HSE06 gives tetragonal Sr4Ir4AlCdSi2 (#107) a formation energy from the elements of -0.63 eV per atom.
r²SCAN gives orthorhombic KRbZnSnTe4 (#23) a formation energy from the elements of -0.78 eV per atom.
HSE06 predicts that tetragonal Pb4CoCuAg2N2 (#139) has a formation energy from the elements of 0.46 eV per atom.
r²SCAN predicts that orthorhombic Cs2Rb2AuIBr2 (#65) has a formation energy from the elements of -1.57 eV per atom.
HSE06 gives orthorhombic indium niobate (#65) a formation energy from the elements of -2.33 eV per atom.
r²SCAN predicts that orthorhombic TaPt2 (#71) has a formation energy from the elements of -0.80 eV per atom.
HSE06 predicts that orthorhombic Mg2AuGa3 (#25) has a formation energy from the elements of -0.26 eV per atom.
r²SCAN gives orthorhombic Al5P2As2Sb (#44) a formation energy from the elements of -0.56 eV per atom.